Calculated properties

At the PET-MAD-S 1.6 (machine-learned potential) level, the (100) facet of BaHAt (space group P4/nmm) (film 7.1 angstroms in thickness) shows a surface energy γ of 0.4 J/m^2.